DFT results

cubic CsF(100)/rhombohedral CuRhO2(01-12) interface by r2SCAN+rVV10 -> work of separation 0.751 J/m², smallest cross-interface atomic separation 2.10 angstrom, interface dipole Δ -2.48 eV
P4/nmm BiOCl(001) on Imma MgB7(010) by r2SCAN+rVV10 -> work of separation 0.684 J/m², smallest cross-interface atomic separation 1.94 angstrom, interface dipole Δ 1.14 eV
cubic GaP(110)/orthorhombic MgSiN2(010) interface by r2SCAN+rVV10 -> work of separation 1.16 J/m², smallest cross-interface atomic separation 1.80 angstrom, interface dipole Δ 0.821 eV
tetragonal Zr3Te(110)/cubic Rb2O(110) interface by r2SCAN+rVV10 (remark: this method failed a lab check: work of separation) -> work of separation 1.59 J/m²
trigonal PtSe2(0001)/trigonal MgBr2(0001) interface by r2SCAN+rVV10 (remark: this method failed a lab check: work of separation) -> work of separation 0.253 J/m²
cubic NaI(110)/orthorhombic BaSiN2(010) interface by r2SCAN+rVV10 -> work of separation 0.432 J/m², smallest cross-interface atomic separation 2.50 angstrom, interface dipole Δ 2.05 eV
cubic MgS(100)/4H SiC(11-20) interface by r2SCAN+rVV10 -> work of separation 2.06 J/m², smallest cross-interface atomic separation 2.15 angstrom, interface dipole Δ -2.07 eV
Fm-3m Au(111) on P4/mmm TiAl(101) by r2SCAN+rVV10 -> work of separation 3.41 J/m², smallest cross-interface atomic separation 2.72 angstrom, Φ(Au) − Φ(TiAl) 0.980 eV
hexagonal CdBr2(0001) [4H polytype]/InSe(0001) (P6_3/mmc) interface by r2SCAN+rVV10 -> work of separation 0.229 J/m², smallest cross-interface atomic separation 3.90 angstrom, interface dipole Δ -0.0615 eV
cubic YbIn(111)/cubic NbRh3(111) interface, fit 2 by r2SCAN+rVV10 -> work of separation 3.32 J/m², smallest cross-interface atomic separation 2.68 angstrom, Φ(YbIn) − Φ(NbRh3) -0.908 eV
cubic YN(100)/orthorhombic ZrO2(100) interface by r2SCAN+rVV10 -> work of separation 1.87 J/m², smallest cross-interface atomic separation 2.22 angstrom, interface dipole Δ -1.84 eV
Cu3Au(111) on C-ended MoC(0001) by r2SCAN+rVV10 -> work of separation 3.67 J/m², effective work of adhesion min(W_sep, 2γ_metal) 3.26 J/m², Young's contact angle 0 °, vertical distance across the interface 1.56 angstrom